formula & symmetry & system & functional & remark & result \\
\hline
Ir(111) slab with a p(2×2) array of O adatoms in threefold fcc positions (¼ monolayer) & - & surface Ir atom (bonded to H and 9 Ir; 1.2 Å below the adsorbate-free surface's top heavy atom) beside reacted PH3 (split into HP (on Ir and O), OH (with O from the slab, with no bond to the surface) and H (on Ir)), coverage 0.98 per nm² & r2SCAN+rVV10 & other products may be lower & iridium–hydrogen bond length 1.84 Å; d$_{min}$(Ir–Ir) 2.68 Å; largest bonded Ir–Ir distance 2.77 Å \\
free pair of neutral titanium and osmium atoms & - & lowest electronic state found, relative to the separate atoms & scalar-relativistic MP2 & not checked against measurements; lacks spin-orbit coupling, which matters here & potential energy of interaction with the atoms 1 Å apart 123.2 eV; potential energy of interaction with the atoms 1.1 Å apart 69.85 eV; potential energy of interaction with the atoms 1.2 Å apart 37.17 eV \\
Ti-doped polar orthorhombic ZrO$_{2}$ (Pca2₁) with Ti on 9.38% of cation sites & - & stress-free, one quasi-random Zr29Ti3O64 cell & HSE06 & not checked against measurements & a-axis length 5.291 Å; b 5.026 Å; c-axis length 5.068 Å \\
borophosphosilicate glass with three B and two P to 14 Si (modelled as Si28B6P4O75) & - & reaction Si-O + H2O → Si-OH + H-O of one molecule with one Si-O bond, at one 1.62 Å bond picked as typical, with the attacked Si bonded to 4 O, and the leaving O to 2 Si at an angle of 143° to the bond & rev-vdW-DF2 on r2SCAN+rVV10 geometries & the same calculation in r2SCAN+rVV10 missed its lab check on reaction energies; the glass is a bond-switching model & product-state energy with the free molecule plus empty glass as the zero of energy (negative = more stable) 0.23 eV \\
nitrogen incorporated in place of oxygen in an amorphous In-Zn-O network (In-to-Zn ratio of 2 to 1) & - & at an O site originally bonded to Zn at 1.96 Å, Zn at 2.04 Å, In at 2.13 Å, In at 2.20 Å, Fermi level at the conduction band minimum, against ½N2 and ½O2 & HISS & a learned potential made the glass; not checked against measurements, and a related check on crystals missed; one site in one model & E^f (q = +1) 6.01 eV; E^f (q = -1) 4.09 eV \\
TaP & I4$_{1}$md & slip on (010) with slip vector [100], between atomic planes 1.66 Å apart & r2SCAN & - & magnitude of the slip vector 3.323 Å \\
the gas-phase oxidative addition WCp2 + CH3OH → WH(CH3O)Cp2 & - & - & PBE0-D3(BJ)//ωB97X-D3(BJ) & the same calculation in ωB97M-V missed its lab check on activation energies; strong spin-orbit coupling is left out & activation enthalpy ΔH‡ at 298 K for the triplet pathway from isolated reactants 102.7 kJ mol⁻¹ \\
interstitial Cu at the Σ7 (321)[-111] symmetric tilt grain boundary in diamond-cubic Si & - & most stable interstitial site, charge 0, one solute atom per 1.66 nm² & r2SCAN & not checked against measurements & E$_{seg}$ vs. interstitial solute in bulk Si (E$_{seg}$ < 0: segregation favored) -0.70 eV \\
Y on Hf's site in a stack of monoclinic HfO2(010) between Mo(110) electrodes with 5.6 more O per nm² & - & 3.0 Å from the electrode's outer plane at interface 1, in the monoclinic HfO2, at a site bonded to 7 O, 9.4×10¹³ per cm² & LAK & one site in one model; includes another atom's leaving its site; another form of the defect shifts it differently; only its sign was checked against measurements & ΔΦ$_{e}$, positive for increasing effective work function 0.04 eV \\
amorphous In-Ga-O with In:Ga = 1:2 & - & H atom (of a hydroxyl; nearest O at 0.980 and 1.88 Å; its O has In at 2.13 Å (which has 6 O), In at 2.17 Å (6 O)) at interstitial H (charge +1; as a hydroxyl; nearest metals Ga at 2.4 Å, In at 2.5 Å, Ga at 2.6 Å, In at 2.7 Å and Ga at 2.8 Å) & LAK on r2SCAN geometries & such values missed their lab check, which had only other elements; a learned potential made the glass & ²H quadrupole coupling constant C_Q 0.243 MHz; EFG asymmetry parameter η 0.08 \\
the gas-phase dissociative ionization e⁻ + SiFBrI2 → SiBrI2 + F⁺ + 2 e⁻ & - & - & CCSD(T)//ωB97X-D3(BJ) & not checked against measurements & E$_{th}$ (thermochemical, 0 K) 23.59 eV \\
GaN(0001), with three Cl for every four top Ga atoms & - & etch step *GaCl + HCl(g) → *GaCl-Cl + H (on 1 N) (HCl splitting its H-Cl bond), at a site where one N atom starts bonded to Ga at 1.93, Ga at 1.94, Ga at 1.95, Ga at 1.98 Å, 1.05 nm² cell & rev-vdW-DF2//r2SCAN+rVV10 & not checked against measurements; the polar slab has an unscreened field & energy of adsorption before the reaction step (negative if bound) -0.18 eV; reaction energy referenced to the separated reactants 0.97 eV \\
amorphous InGaZnO4 of low density (5.53 g/cm³) & - & Ga atom (bonded to 4 O at 1.82 to 1.87 Å) (the higher in coupling of 2 such), defect-free, quenched sample 2 & r2SCAN & such values missed their lab check; a learned potential made the glass & ⁷¹Ga C_Q -12.0 MHz; EFG asymmetry parameter η 0.66 \\
a rearranged form of bare monoclinic HfO2(001), after adsorbing 11.4 HF per nm² & - & 1.05 nm² cell & r2SCAN+rVV10 & a rebuilt layer, which a real surface needn't reach & mean net atomic charge (Bader) of added F with 2 Hf neighbours -0.78 e; r(F-Hf), average bond length for added F atoms bonded to 2 Hf 2.108 Å \\
Cu & Fm-3m & B-N pair (interstitial B and interstitial N), 108-site supercell, 2.87 Å apart, sharing 2 host neighbours, B beside 6 Cu, N beside 6 Cu & PBEsol on rescaled r2SCAN geometries & not checked against measurements; the lone B has another site of nearly the same energy & binding energy of the complex (positive if association is favoured) -0.242 eV \\
the gas-phase dissociative electron attachment e⁻ + SrI → Sr + I⁻ & - & - & ωB97M-V//ωB97X-D3(BJ) & not checked against measurements; the neutral has a lower form & E$_{th}$ (thermochemical, 0 K) -0.22 eV \\
charge-compensated Gd-doped tetragonal ZrO$_{2}$ (P42/nmc) with Gd on 6.25% of cation sites and vacancies on 1.56% of O sites & - & clamped to the polar phase's (001) plane at -3% biaxial strain, in its own lowest orientation, one quasi-random Zr30Gd2O63 cell & r2SCAN & the same calculation in r2SCAN+rVV10 missed its lab check & energy above the polar Pca2_1 film -30.3 meV per formula unit \\
reaction CH$_{3}$C(O)NC* + O* → CH$_{2}$C(O)NC* + OH* on the Ru(10$\bar{1}$5) surface & - & - & rev-vdW-DF2 & not checked against measurements & ΔE$_{r}$ (each adsorbed species calculated separately) 0.15 eV \\
BaTiO$_{3}$ with the perovskite structure & - & (110) film at +2% biaxial strain, space group Cm, pseudocubic axes a ≤ b & PBEsol on r2SCAN+rVV10 geometries & not checked against measurements & a-axis Born effective charge averaged over the Ba atoms 2.78 e; avg. Ba Born effective charge (BEC, bb component) 2.78 e; mean Born effective charge Z*$_{cc}$ of Ba 2.82 e; a-axis Born effective charge averaged over the Ti atoms 5.93 e; avg. Ti Born effective charge (BEC, bb component) 5.93 e; mean Born effective charge Z*$_{cc}$ of Ti 5.52 e \\
single Cr atom on freestanding graphene with a divacancy whose 4 edge carbons each bind a single H & - & - & RPBE on r2SCAN+rVV10 geometries & the same calculation in r2SCAN+rVV10 missed its lab check; a lower state that displaces an atom of the sheet isn't counted & E$_{sheet}$ + E$_{free}$ atom − E$_{sheet}$+atom at the most stable site 0.49 eV; energy relative to an adatom on the pristine sheet at its deepest site -0.54 eV \\
gaseous YH & - & name: yttrium monohydride & B2GP-PLYP-D3(BJ)//ωB97X-D3(BJ) & not checked against measurements & vertical IE 6.28 eV; adiabatic ionization potential 6.27 eV \\
a-Si$_{3}$N$_{4}$ slab terminated by NH$_{2}$ (4.3 nm⁻²) and NH (4.3 nm⁻²) & - & reaction [C5H7O2]* + Hf(OtBu)4 → OtBu* + [C5H7O2]Hf(OtBu)3 (Hf(OtBu)4 = tetrakis(tert-butoxo)hafnium) at a full inhibitor layer of acetylacetone (enol) (bound by Hacac + NH2* → C5H7O2* + NH3; 3.4 per nm²), less one molecule per cell,, 1.16 nm² cell & rev-vdW-DF2//r2SCAN+rVV10 & not checked against measurements; crowded by its periodic images; from a constrained structure, not a true saddle; its edge-sharing tetrahedra may be unusually reactive; one patch of a glass that a learned potential made; the slab has a lower form & activation energy from the adsorbed state 4.98 eV \\
H$_{2}$* dissociation to 2 H* on Rh(111) pre-covered with 7.9 H atoms/nm² & - & 1.01 nm² cell & RPBE//rev-vdW-DF2 & - & barrier height from the adsorbed reactant to the transition state 0.02 eV; reverse E$_{a}$ relative to isolated adsorbed products 0.54 eV; apparent activation energy relative to the gas-phase reactant -0.10 eV; difference in gas-referenced transition-state energy between the covered and clean surfaces (covered − clean) 0.10 eV \\
4H-SiC & - & tungsten interstitial defect (W$_{i}$), net spin 0 μB at charge +2 and 1 μB at charge +1 & HSE06 & such values missed their lab check & emission FWHM at 0 K for electron capture in charge state +2 0.29 eV; PL FWHM (0 K, hole capture, initial charge +1) 0.29 eV \\
bare Co(0001) & - & ordered monolayer of the amine C6H7N (R-NH2 → RNH2*, R = phenyl), 3.17 molecules per nm², 1 per cell & BEEF-vdW on rev-vdW-DF2 geometries & this kind of calculation missed its lab check; such changes were mostly too negative & work function shift ΔΦ on coating -1.84 eV \\
gas-phase dissociative ionization e⁻ + HfCpF → HfCp⁺ + F + 2 e⁻ & - & - & B2GP-PLYP-D3(BJ)//ωB97X-D3(BJ) & not checked against measurements; a ground state's spin is unsure & E$_{th}$ (thermochemical, 0 K) 12.89 eV \\
gas-phase dissociative ionization e⁻ + InMe(NHtBu) → In(NHtBu)⁺ + CH3 + 2 e⁻ & - & - & r2SCAN-D4//ωB97X-D3(BJ) & not checked against measurements & E$_{th}$ (thermochemical, 0 K) 7.79 eV \\
O adatom defect in free-standing monolayer MoS$_{2}$ (2H phase) & - & - & HSE06 & not checked against measurements & zero-charge defect formation energy, O$_{2}$ gas reservoir -0.34 eV \\
w-ZnO:Mg with Mg at 66.7% of cation sites & - & (0001) film at +2% biaxial strain, one quasi-random Mg32Zn16O48 cell & LDA & the same calculation in HSE06 missed its lab check & theoretical E$_{gap}$ (counting any defect levels) 2.4 eV \\
amorphous In-Ga-O with In:Ga = 3:1 & - & O atom (bonded to 3 In; 3.59 Å from the defect) at an O vacancy holding two H (charge +2; as one H on metal and a hydroxyl; the missing O was bonded to 1 In and 2 Ga; nearest metals In at 1.8 Å, Ga at 1.8 Å, Ga at 2.7 Å, Ga at 2.9 Å and Ga at 3.5 Å) & r2SCAN & such values missed their lab check; a learned potential made the glass & C_Q(¹⁷O) 2.65 MHz; EFG asymmetry parameter η 0.58 \\
Al(CH$_{3}$CH(CH$_{2}$)CH$_{3}$)2(acac)/CoAl(110) (Al/Co-terminated) & - & acac: acetylacetonate & detailed balance with unit sticking on rev-vdW-DF2 & this method missed its lab check on binding energies & log₁₀ of the desorption rate coefficient in s⁻¹ at 200 °C -0.5; log₁₀ of the desorption rate coefficient in s⁻¹ at 300 °C 3.4; log₁₀ of the desorption rate coefficient in s⁻¹ at 400 °C 6.1 \\
ferroelectric TaLiO$_{3}$ & - & lanthanum atom occupying a lithium lattice site (La$_{Li}$) & DD-RSH-CAM & - & PL FWHM (300 K, hole capture, initial charge +1) 0.67 eV \\